DFT results

At the r2SCAN level, YMgIn2 (space group P4/mmm, no. 123) shows an electrons per atom (filled shells, Y 4d) of 2.5, a band centre from the Fermi level (filled shells, Y 4d) of -1.81 eV, an electrons per atom (filled shells, In 5s) of 1.2, a band centre from the Fermi level (filled shells, In 5s) of -5.63 eV, an electrons per atom (filled shells, In 5p) of 2.4 and a band centre from the Fermi level (filled shells, In 5p) of -2.46 eV. According to r2SCAN+rVV10, K2AsP2 (space group Fmmm, no. 69) has an electrons per atom (filled shells, K 3p) of 6.0, a band centre from the valence band top (filled shells, K 3p) of -14.89 eV, an electrons per atom (filled shells, As 4s) of 1.7, a band centre from the valence band top (filled shells, As 4s) of -11.10 eV, an electrons per atom (filled shells, As 4p) of 3.7 and a band centre from the valence band top (filled shells, As 4p) of -3.38 eV. At the r2SCAN level, CaNiPd2Ga4 (space group R-3m, no. 166) shows an electrons per atom (filled shells, Ga 4p) of 2.3 and a band centre from the Fermi level (filled shells, Ga 4p) of -3.51 eV. According to r2SCAN, SrAgZnGe2 (space group I-4m2, no. 119) has an electrons per atom (filled shells, Ag 4d) of 9.8, a band centre from the Fermi level (filled shells, Ag 4d) of -5.34 eV, an electrons per atom (filled shells, Zn 3d) of 10, a band centre from the Fermi level (filled shells, Zn 3d) of -7.66 eV, an electrons per atom (filled shells, Ge 4s) of 1.6 and a band centre from the Fermi level (filled shells, Ge 4s) of -8.80 eV. According to r2SCAN+U, SrMn3(P2O7)2 (space group P21/c, no. 14) has an electrons per atom (filled shells, Mn 3d) of 5.2, a band centre from the valence band top (filled shells, Mn 3d) of -2.09 eV, an electrons per atom (filled shells, P 3p) of 1.1, a band centre from the valence band top (filled shells, P 3p) of -6.52 eV, an electrons per atom (filled shells, O 2p) of 5.1 and a band centre from the valence band top (filled shells, O 2p) of -4.20 eV. At the r2SCAN level, Ni4Pd5Cu (space group P4/mmm, no. 123) shows an electrons per atom (filled shells, Ni 3d) of 8.7, a band centre from the Fermi level (filled shells, Ni 3d) of -1.99 eV, an electrons per atom (filled shells, Pd 4d) of 9.3, a band centre from the Fermi level (filled shells, Pd 4d) of -3.17 eV, an electrons per atom (filled shells, Cu 3d) of 9.8 and a band centre from the Fermi level (filled shells, Cu 3d) of -2.31 eV. According to r2SCAN, Fe3Rh2 (space group I4/mmm) has an electrons per atom (filled shells, Fe 3d) of 6.5, a band centre from the Fermi level (filled shells, Fe 3d) of -3.48 eV, an electrons per atom (filled shells, Rh 4d) of 8.4 and a band centre from the Fermi level (filled shells, Rh 4d) of -3.24 eV. At the r2SCAN level, AgGaCr2O8 (space group P-3, no. 147) shows an electrons per atom (filled shells, Ag 4d) of 9.9, a band centre from the valence band top (filled shells, Ag 4d) of -0.94 eV, an electrons per atom (filled shells, Ga 4s) of 0.4, a band centre from the valence band top (filled shells, Ga 4s) of -7.34 eV, an electrons per atom (filled shells, Ga 4p) of 0.7 and a band centre from the valence band top (filled shells, Ga 4p) of -5.30 eV. At the r2SCAN level, Au3Ga2Al (space group Pmmn, no. 59) shows an electrons per atom (filled shells, Au 5d) of 9.6, a band centre from the Fermi level (filled shells, Au 5d) of -5.57 eV, an electrons per atom (filled shells, Ga 4s) of 1.3, a band centre from the Fermi level (filled shells, Ga 4s) of -6.57 eV, an electrons per atom (filled shells, Ga 4p) of 2.2 and a band centre from the Fermi level (filled shells, Ga 4p) of -4.47 eV. According to r2SCAN+rVV10, Ba2LuInSe5 (space group Cmc21, no. 36) has an electrons per atom (filled shells, Ba 5p) of 6.0, a band centre from the valence band top (filled shells, Ba 5p) of -12.19 eV, an electrons per atom (filled shells, Lu 5d) of 1.9, an electrons per atom (filled shells, Lu 4f) of 14, a band centre from the valence band top (filled shells, Lu 4f) of -4.22 eV and an electrons per atom (filled shells, In 5s) of 1.0. According to r2SCAN, HfCrGe (space group P-62m) has an electrons per atom (filled shells, Ge 4p) of 3.1 and a band centre from the Fermi level (filled shells, Ge 4p) of -3.41 eV. At the r2SCAN level, Mg3ZnGa2 (space group Cmmm, no. 65) shows an electrons per atom (filled shells, Zn 3d) of 10, a band centre from the Fermi level (filled shells, Zn 3d) of -7.62 eV, an electrons per atom (filled shells, Ga 4s) of 1.6, a band centre from the Fermi level (filled shells, Ga 4s) of -6.10 eV, an electrons per atom (filled shells, Ga 4p) of 3.1 and a band centre from the Fermi level (filled shells, Ga 4p) of -2.96 eV.